Calculated properties

Crystal & System & Functional & Remark & Result \\
\hline
Lu in place of Ga at the 180° domain wall on (21-30) in wurtzite GaN & an IDB* with a kink every 2½ cells, whose step moves those kinks, charge 0, one defect per 87 Å² of wall & r2SCAN+rVV10 & not checked against measurements & defect–domain-wall binding energy (positive = attractive) 0.103 eV; defect energy offset between the two domains, magnitude 0.000 eV \\
Al substituting for Hf paired with an O vacancy at the 180° domain wall on (100) in polar orthorhombic (Pca2₁) Hf$_{0.5}$Zr$_{0.5}$O$_2$ & polar layers in register with no change of tetragonal pattern, alternating cation planes normal to c, complex with q = +1 at (0, 0, 0) and (0.25, -0.25, -0.25) referred to the non-polar parent cell, O site in 3-fold coordination, domain boundary area of 51 Å² per complex & r2SCAN+rVV10 & not checked against measurements; the wall slides freely from some places; the fixed cell favours places midway through a step; the wall is held partway through a step, so it depends on the defects' spacing; uncorrected for its images' field, which can attract the wall & defect–domain-wall binding energy (positive = attractive) 0.470 eV \\
Sc in place of Al at the 180° domain wall on (10-10) in wurtzite AlN & the zigzag inversion boundary IDB*, charge 0, one defect per 93 Å² of wall & r2SCAN+rVV10 & not checked against measurements & defect–domain-wall binding energy (positive = attractive) 0.077 eV; defect energy offset between the two domains, magnitude 0.000 eV \\
Li in place of Al at the 180° domain wall on (11-20) in wurtzite AlN & the armchair inversion boundary, charge -2, one defect per 107 Å² of wall & HSE06 on r2SCAN+rVV10 geometries & not checked against measurements; uncorrected for its images' field, which can attract the wall & defect–domain-wall binding energy (positive = attractive) 0.122 eV; defect energy offset between the two domains, magnitude 0.000 eV \\
Ge dopant on the Ga sublattice at the (10-10)-plane 180° domain wall in wurtzite GaN & inversion boundary IDB* with zigzag structure, defect with q = +1, periodic wall area 99 Å² per defect & PBEsol on r2SCAN+rVV10 geometries & not checked against measurements; uncorrected for its images' field, which can attract the wall & defect–domain-wall binding energy (positive = attractive) 0.100 eV; defect energy offset between the two domains, magnitude 0.000 eV \\
Cr dopant on the Al sublattice at the (21-30)-plane 180° domain wall in wurtzite AlN & stepped IDB* (a kink each 2½ cells), propagating through movement of those kinks, net defect charge 0, one defect in each 82 Å² of wall & HSE06 on r2SCAN+rVV10 geometries & not checked against measurements & defect–domain-wall binding energy (positive = attractive) 0.231 eV; defect energy offset between the two domains, magnitude 0.000 eV \\
a vacancy of O at the 180° domain wall on (100) in polar orthorhombic (Pca21) HfO2 & with the tetragonal pattern kept and the polar layers in register, charge +2, defect at (0.25, 0.75, 0.25) of the non-polar parent's cell, 3-fold O site, one defect per 51 Å² of wall & r2SCAN on r2SCAN+rVV10 geometries & not checked against measurements; the defect changes its form as the wall passes; a layer can be half reversed, so the wall's places are only nominal; the wall slides freely from some places; the fixed cell favours places midway through a step; the wall is held partway through a step, so it depends on the defects' spacing; uncorrected for its images' field, which can attract the wall & defect–domain-wall binding energy (positive = attractive) 0.584 eV \\
Ta in place of Hf paired with N in place of O at the 180° domain wall on (010) in polar orthorhombic (Pca21) Hf0.5Zr0.5O2 & with the tetragonal pattern reversed and the polar layers in register, which is locally Pbca, cations ordered in planes that alternate along c, charge 0, defect at (0, 0, 0) and (0.25, -0.25, -0.25) of the non-polar parent's cell, 3-fold O site, one defect per 53 Å² of wall & LDA on r2SCAN+rVV10 geometries & not checked against measurements & defect–domain-wall binding energy (positive = attractive) -0.004 eV; defect energy offset between the two domains, magnitude 0.330 eV \\
Sr substituting for Hf paired with an O vacancy at the 180° domain wall on (010) in polar orthorhombic (Pca2₁) Hf$_{0.5}$Zr$_{0.5}$O$_2$ & polar layers in register with no change of tetragonal pattern, alternating cation planes normal to c, complex with q = 0 at (0, 0, 0) and (0.25, -0.25, 0.25) referred to the non-polar parent cell, O site in 3-fold coordination, domain boundary area of 53 Å² per complex & r2SCAN+rVV10 & not checked against measurements; the defect partly reverses its neighbours; the defect changes its form as the wall passes; a layer can be half reversed, so the wall's places are only nominal; the wall slides freely from some places; a lower form on the path isn't counted & defect–domain-wall binding energy (positive = attractive) 0.483 eV \\
F_O substitutional defect at the 180° DW on (100) in tetragonal PbTiO$_3$ & under SrTiO$_3$ epitaxial constraint on a and b, charge state +1, defect at (0.5, 0, 0.5) in paraelectric-cell coordinates, wall area per defect 65 Å² & LDA on r2SCAN+rVV10 geometries & not checked against measurements; uncorrected for its images' field, which can attract the wall & defect–domain-wall binding energy (positive = attractive) 0.099 eV; defect energy offset between the two domains, magnitude 0.001 eV \\
substitutional H_O defect at the (100) 180° domain wall of Pca2_1 HfO$_2$ & with the tetragonal pattern reversed and the polar layers in register, charge +1, defect at (0.25, 0.75, 0.25) of the non-polar parent's cell, 3-fold O site, one defect per 51 Å² of wall & PBEsol on r2SCAN+rVV10 geometries & not checked against measurements; the wall slides freely from some places; uncorrected for its images' field, which can attract the wall & defect–domain-wall binding energy (positive = attractive) 0.391 eV \\
substitutional Ti_Hf defect at the (010) 180° domain wall of Pca2_1 HfO$_2$ & defect at (0, 0, 0) of the nonpolar prototype cell, charge state 0, one per 53 Å² of a Pbca-type wall that reverses the tetragonal pattern and keeps polar-layer registry & r2SCAN on r2SCAN+rVV10 geometries & not checked against measurements & defect–domain-wall binding energy (positive = attractive) -0.003 eV; defect energy offset between the two domains, magnitude 0.000 eV \\
As dopant on the N sublattice at the (21-30)-plane 180° domain wall in wurtzite AlN & stepped IDB* (a kink each 2½ cells), propagating through movement of those kinks, net defect charge 0, one defect in each 82 Å² of wall & LDA on r2SCAN+rVV10 geometries & not checked against measurements; a deeper place may be missing & defect–domain-wall binding energy (positive = attractive) 0.061 eV \\
La substituting for Hf paired with an O vacancy at the 180° domain wall on (100) in polar orthorhombic (Pca2₁) Hf$_{0.5}$Zr$_{0.5}$O$_2$ & tetragonal distortion pattern reversed, polar layers aligned, cation layers alternating along c, charge state +1, defect pair at (0, 0, 0) and (0.25, -0.25, -0.25) in the nonpolar parent cell, 3-fold coordinated O site, wall area 51 Å² per pair & HSE06 on r2SCAN+rVV10 geometries & not checked against measurements; the defect partly reverses its neighbours; the defect changes its form as the wall passes; a layer can be half reversed, so the wall's places are only nominal; the wall doesn't stay at some places; the wall slides freely from some places; uncorrected for its images' field, which can attract the wall & defect–domain-wall binding energy (positive = attractive) 0.954 eV \\
nitrogen substituted for oxygen at the head-to-tail 90° domain wall on the (011) plane of HfO$_2$ (space group Pca2_1) & a twin that exchanges b and c, by the operation (a,c,b), charge -1, defect at (0.25, 0.75, 0.75) of the non-polar parent's cell, 3-fold O site, one defect per 74 Å² of wall & r2SCAN+rVV10 & not checked against measurements; the periodic cell distorts the wall's potential step; the wall slides freely from some places; uncorrected for its images' field, which can attract the wall & defect–domain-wall binding energy (positive = attractive) 0.130 eV \\
Ca in place of Ga at the 180° domain wall on (10-10) in wurtzite GaN & the zigzag inversion boundary IDB*, charge -1, one defect per 99 Å² of wall & r2SCAN+rVV10 & not checked against measurements; uncorrected for its images' field, which can attract the wall & defect–domain-wall binding energy (positive = attractive) 0.210 eV; defect energy offset between the two domains, magnitude 0.000 eV \\
Y dopant on the Al sublattice at the (10-10)-plane 180° domain wall in wurtzite AlN & zigzag inversion domain boundary IDB*, -2% biaxial strain in the basal plane, charge state 0, one defect per 92 Å² of wall area & HSE06 on r2SCAN+rVV10 geometries & not checked against measurements & defect–domain-wall binding energy (positive = attractive) 0.043 eV; defect energy offset between the two domains, magnitude 0.000 eV \\
Al substituting for Zr paired with an O vacancy at the 180° domain wall on (010) in polar orthorhombic (Pca2₁) ZrO$_2$ & tetragonal distortion in antiphase across a Pbca-like boundary, polar layers not offset, net charge +1, pair at nonpolar parent coordinates (0, 0, 0) and (0.25, -0.25, 0.25), O site of coordination number 3, 54 Å² of boundary per pair & PBEsol on r2SCAN+rVV10 geometries & not checked against measurements; uncorrected for its images' field, which can attract the wall & defect–domain-wall binding energy (positive = attractive) -0.003 eV; defect energy offset between the two domains, magnitude 0.001 eV \\
Y substituting for Hf paired with an O vacancy at the 180° domain wall on (100) in polar orthorhombic (Pca2₁) HfO$_2$ & with the tetragonal pattern reversed and the polar layers in register, charge +1, defect at (0, 0, 0) and (0.25, -0.25, -0.25) of the non-polar parent's cell, 3-fold O site, one defect per 51 Å² of wall & LDA on r2SCAN+rVV10 geometries & not checked against measurements; the defect changes its form as the wall passes; a layer can be half reversed, so the wall's places are only nominal; the wall slides freely from some places; the wall is held partway through a step, so it depends on the defects' spacing; uncorrected for its images' field, which can attract the wall & defect–domain-wall binding energy (positive = attractive) 0.901 eV \\
Hf dopant on the Al sublattice at the (21-30)-plane 180° domain wall in wurtzite AlN & wall: IDB*, kink spacing: 2½ cells, step: motion of these kinks, biaxial strain normal to polar axis: +2%, defect charge: +1, wall area per defect: 82 Å² & r2SCAN on r2SCAN+rVV10 geometries & not checked against measurements; uncorrected for its images' field, which can attract the wall & defect–domain-wall binding energy (positive = attractive) 0.086 eV; defect energy offset between the two domains, magnitude 0.000 eV \\
Al dopant on the Ga sublattice at the (10-10)-plane 180° domain wall in wurtzite GaN & inversion boundary IDB* with zigzag structure, defect with q = 0, periodic wall area 99 Å² per defect & r2SCAN+rVV10 & not checked against measurements & defect–domain-wall binding energy (positive = attractive) 0.059 eV; defect energy offset between the two domains, magnitude 0.000 eV \\
proton bound to O at the 180° domain wall on (11-20) in R3c LiNbO3 & Y-wall geometry, charge state +1, defect at (0.25, 0.625, 0.875) in the paraelectric parent's rhombohedral setting, one defect per 82 Å² of wall area & r2SCAN+rVV10 & not checked against measurements; the defect changes its form as the wall passes; uncorrected for its images' field, which can attract the wall & defect–domain-wall binding energy (positive = attractive) 0.060 eV; defect energy offset between the two domains, magnitude 0.017 eV \\
missing O atom at the 180° domain boundary on (10-10) in wurtzite-phase ZnO & inversion boundary IDB* with zigzag structure, defect with q = +2, periodic wall area 201 Å² per defect & HSE06 on r2SCAN+rVV10 geometries & not checked against measurements; uncorrected for its images' field, which can attract the wall & defect–domain-wall binding energy (positive = attractive) 0.251 eV; defect energy offset between the two domains, magnitude 0.002 eV \\
substitutional Sc_Hf defect at the (100) 180° domain wall of Pca2_1 HfO$_2$ & with the tetragonal pattern reversed and the polar layers in register, charge -1, defect at (0, 0, 0) of the non-polar parent's cell, one defect per 51 Å² of wall & HSE06 on r2SCAN+rVV10 geometries & not checked against measurements; uncorrected for its images' field, which can attract the wall & defect–domain-wall binding energy (positive = attractive) 0.094 eV; defect energy offset between the two domains, magnitude 0.000 eV \\
substitutional Y_Hf defect at the (110) 180° domain wall of Pca2_1 Hf$_{0.5}$Zr$_{0.5}$O$_2$ & with the tetragonal pattern reversed and the polar layers in register, cations ordered in planes that alternate along c, charge -1, defect at (0.5, 0.5, 0) of the non-polar parent's cell, one defect per 74 Å² of wall & HSE06 on r2SCAN+rVV10 geometries & not checked against measurements; uncorrected for its images' field, which can attract the wall & defect–domain-wall binding energy (positive = attractive) 0.091 eV; defect energy offset between the two domains, magnitude 0.000 eV \\
La in place of Zr at the 180° domain wall on (010) in polar orthorhombic (Pca21) ZrO2 & with the tetragonal pattern kept and the polar layers in register, charge -1, defect at (0, 0, 0) of the non-polar parent's cell, one defect per 54 Å² of wall & PBEsol on r2SCAN+rVV10 geometries & not checked against measurements; the wall slides freely from some places; uncorrected for its images' field, which can attract the wall & defect–domain-wall binding energy (positive = attractive) 0.242 eV \\
Ca dopant on the Al sublattice at the (11-20)-plane 180° domain wall in wurtzite AlN & inversion domain boundary of armchair type, q = -1, areal defect density 1/(107 Å²) & HSE06 on r2SCAN+rVV10 geometries & not checked against measurements; uncorrected for its images' field, which can attract the wall & defect–domain-wall binding energy (positive = attractive) 0.042 eV; defect energy offset between the two domains, magnitude 0.000 eV \\
La in place of Hf paired with a vacancy of O at the 180° domain wall on (100) in polar orthorhombic (Pca21) HfO2 & with the tetragonal pattern reversed and the polar layers in register, charge +1, defect at (0, 0, 0) and (0.25, -0.25, 0.25) of the non-polar parent's cell, 3-fold O site, one defect per 51 Å² of wall & r2SCAN+rVV10 & not checked against measurements; the defect's form is only metastable; the wall slides freely from some places; uncorrected for its images' field, which can attract the wall & defect–domain-wall binding energy (positive = attractive) 1.427 eV \\
Y dopant on the Ga sublattice at the (10-10)-plane 180° domain wall in wurtzite GaN & inversion boundary IDB* with zigzag structure, defect with q = 0, periodic wall area 99 Å² per defect & LDA on r2SCAN+rVV10 geometries & not checked against measurements & defect–domain-wall binding energy (positive = attractive) 0.166 eV; defect energy offset between the two domains, magnitude 0.000 eV \\
a vacancy of O at the 180° domain wall on (100) in polar orthorhombic (Pca21) ZrO2 & with the tetragonal pattern kept and the polar layers in register, charge +2, defect at (0.25, 0.75, 0.25) of the non-polar parent's cell, 3-fold O site, one defect per 51 Å² of wall & HSE06 on r2SCAN+rVV10 geometries & not checked against measurements; the defect changes its form as the wall passes; a layer can be half reversed, so the wall's places are only nominal; the wall slides freely from some places; the fixed cell favours places midway through a step; uncorrected for its images' field, which can attract the wall & defect–domain-wall binding energy (positive = attractive) 0.441 eV \\
Sc in place of Ga paired with O in place of N at the 180° domain wall on (21-30) in wurtzite GaN & an IDB* with a kink every 2½ cells, whose step moves those kinks, charge +1, defect at (0.333, 0.667, 0) and (0.333, 0.667, -0.5) of the non-polar parent's cell, one defect per 87 Å² of wall & HSE06 on r2SCAN+rVV10 geometries & not checked against measurements; uncorrected for its images' field, which can attract the wall & defect–domain-wall binding energy (positive = attractive) 0.096 eV; defect energy offset between the two domains, magnitude 0.298 eV \\
Mg_Al–O_N pair at the 180° (11-20) domain wall in wurtzite AlN & one defect pair per 107 Å² of armchair inversion boundary, overall charge 0, nonpolar parent-cell positions (0.333, 0.667, 0) and (-0.333, 0.333, 0) & PBEsol on r2SCAN+rVV10 geometries & not checked against measurements & defect–domain-wall binding energy (positive = attractive) 0.104 eV; defect energy offset between the two domains, magnitude 0.000 eV \\